Calculated properties

We ran LDA+SOC on Ta₄RuS₈ (space group P3̄m1, #164) and found that its density of states within about 0.4 eV of the Fermi level is 0.499 states/eV per atom.